Simulation summary

HSE06 on r2SCAN geometries predicts that an In atom (bonded to 5 O; 3.59 Å from the defect) at interstitial H (charge -1; as a hydroxyl; nearest metals Ga at 2.4 Å, Zn at 2.4 Å, In at 2.7 Å, Ga at 3.0 Å and Ga at 3.0 Å) in amorphous In-Ga-Zn oxide (In:Ga:Zn = 1:3:2) (remark: such values missed their lab check, which had only other elements; a learned potential made the glass; metals trap two of the electrons, and in HSE06 such forms are almost never as stable as charge +1; the sign means little, as η is near 1) has a ¹¹⁵In quadrupolar coupling constant C_Q of -234 MHz.

HSE06 on r2SCAN geometries predicts that an O atom (neighbours Ga at 1.83 Å (which has 4 O), Ga at 1.92 Å (3 O), In at 2.14 Å (6 O); 3.02 Å from the defect) at an O vacancy holding one H (charge -1; as H on metal; the missing O was bonded to 1 In and 2 Ga; nearest metals Ga at 1.3 Å, Ga at 1.8 Å, In at 2.4 Å, Ga at 3.1 Å and Ga at 3.6 Å) in amorphous In-Ga-O with In:Ga = 1:5 (remark: such values missed their lab check; a learned potential made the glass; the structure isn't a minimum in HSE06; it may ionize in a larger cell; metals trap two of the electrons, and in HSE06 such forms are almost never as stable as charge +1) has a ¹⁷O C_Q of 3.84 MHz and an electric field gradient asymmetry parameter of 0.71.

r2SCAN ΔSCF on r2SCAN+rVV10 geometries predicts that an S atom (in F3S, which has no bond to the surface; bonded to 3 F) of reacted SF6 (split into F3S (with no bond to the surface) and 3 × F (on Ga)) on clean GaAs(110) slab (coverage 0.74 per nm²) (remark: its lab check passed, but had no case like this; other products may be lower; less sure, as electrons probably drifted into a level that the hole pulls down; a charge-transfer final state, so the main line may lie higher; functionals disagree widely) has a binding energy Eb of the sulfur 2p3/2 level with respect to the vacuum level of the surface without adsorbates (calibrated to one measured line) of 174.58 eV.

r2SCAN+rVV10 on r2SCAN geometries predicts that an extra Co atom in amorphous TeO2 (charge +3, Fermi level at mid-gap, mean over cells' lowest sites) (remark: not checked against measurements; a learned potential made the glass) has a solution energy relative to bulk Co of 0.53 eV and a solution energy (atomic Co reference) of -4.37 eV.

DFT-HSE06 predicts that a complex of the oxygen self-interstitial and a sulfur-for-oxygen substitution in low quartz (silicon dioxide) (charge +1, spin 1/2, about C1 symmetry, nucleus: O with 1 S at 1.57 Å and 1 Si at 1.69 Å, 1.57 Å from the atom with the most spin) has an isotropic ¹⁷O hyperfine constant A_iso of -22.9 MHz, a ¹⁷O dipolar hyperfine coupling T (A∥ = a_iso + 2T) of -38.8 MHz, a CQ(¹⁷O) of -8.37 MHz, an asymmetry parameter η of 0.40, a local spin population from Voronoi analysis of 0.209 electrons and a Ns↑ − Ns↓ in the atom's PAW sphere of 0.004 electrons.

HSE06 (relaxed in HSE06) gives O vacancy in amorphous In–Zn–O with a cation ratio In:Zn of 5:1 (19 sampled sites that can trap electrons, Fermi level at the conduction band minimum) (remark: a learned potential made the glass; not checked against measurements) a fraction of sites where charge state +2 has the lowest formation energy of 95 % and a fraction of sites where charge state 0 has the lowest formation energy of 5 %.

HSE06 ΔSCF on r2SCAN+rVV10 geometries gives a surface Hf atom (bonded to 4 F and 4 O; 2.2 Å below the adsorbate-free surface's top heavy atom; one of 2 alike) beside intact adsorbed CoCp(CO)2 on fluorinated monoclinic HfO2(-111), with 18.3 F per nm² (coverage 0.76 per nm²) (remark: its lab check passed, but had no case like this; the surface is metastable, as it has a lower form; its calibration, in a metal, may not carry over; a bond of the surface opens; less sure, as electrons probably drifted into a level that the hole pulls down; less sure for a transition metal in a compound) a binding energy Eb of the hafnium 4f7/2 level with respect to the vacuum level of the surface without adsorbates (calibrated to one measured line) of 24.80 eV.

PBEsol + Kubo-Greenwood gives a random distribution of Pd on the Cu sublattice of copper [Fm-3m] (5.8 per 100 lattice sites, atoms at rest, averaged over directions) a residual electrical resistivity of 4.3 micro-ohm cm and a ρ_res/c (c = defect concentration) of 0.75 μΩ cm per % of sites.